Simulation summary

When RbK2IrH6 (Fm-3m) is calculated with HSE, the theoretical largest gap near E_F is 4.692 eV and the theoretical energy gap between occupied and unoccupied states is 4.692 eV.
We ran r²SCAN on the Ar_i^{×} defect in Zr3WN6 (Cmc21) (40-site supercell) and found that its theoretical largest gap near E_F is 1.498 eV and its theoretical energy gap between occupied and unoccupied states is 1.498 eV.
We ran HSE on P substituting for Se (5-fold site) in SrLuCuSe3 (Cmcm) (1 in 18) (remark: doubtful: the run may have ended in a false, metastable or unconverged electronic or spin state) and found that its theoretical largest gap near E_F is 1.780 eV and its theoretical energy gap between occupied and unoccupied states is 0.000 eV.
When Y substituting for Hf in tetragonal SrHfO3 (I4/mcm) (1 in 6) is calculated with GGA-PBEsol (remark: doubtful: the cell's symmetry or starting geometry may have kept it from a lower structure), the theoretical largest gap near E_F is 4.038 eV and the theoretical energy gap between occupied and unoccupied states is 0.000 eV. When undoped SrHfO3 (cubic perovskite, Pm-3m) is measured, the band gap is 6.1 eV.
We ran GW (G0W0@r2SCAN) on the Sb_P defect (next to 4 Al) in GaAl2P3 (P63mc) (sublattice concentration 1/18) and found that its theoretical largest gap near E_F is 2.176 eV and its theoretical energy gap between occupied and unoccupied states is 2.176 eV.
We ran HSE on the Ru_Zn defect in chalcopyrite ZnSiP2 (I-42d) (with 25% ruthenium) and found that its theoretical largest gap near E_F is 0.209 eV and its theoretical energy gap between occupied and unoccupied states is 0.000 eV. In the lab, undoped ZnSiP2 (chalcopyrite, I-42d) shows a band gap of 2.05 eV (single crystal, 298 K, approximate value).
When the Si_Al^{×} defect in Al2Si2O7 (P21/c) (44-site supercell) is calculated with mTASK (remark: doubtful), the theoretical largest gap near E_F is 3.906 eV.
We ran HSE on sphalerite-type CdTe and found that its theoretical largest gap near E_F is 1.565 eV and its theoretical energy gap between occupied and unoccupied states is 1.565 eV. As measured, it has a band gap of 1.4 eV (zincblende).